| crystal | case | theory | remark | segregation energy per solute, mean, from its most favourable site in bulk Ru (negative if bound) [eV] |
|---|---|---|---|---|
| C-doped asymmetric (10 -6 -4 1)/(8 -6 -2 -9) grain boundary (70°) in hcp Ru | lowest-energy configuration found, 7.94 solute atoms/nm² | RPBE | not checked against measurements; the solute changed the boundary's structure | -1.21 |